Computed values

BaB₂VO₆ (R3̄), Ge atom occupying a B lattice site, 1/8 substitution / TM / net spin magnetisation per cell: 5 μB / maximum local spin moment: 1.480 μB
Mg₂CuInS₄(100) slab (I4̄2m), t_film = 5.6 Å / HSEsol / E_vac − E_CBM: 3.52 eV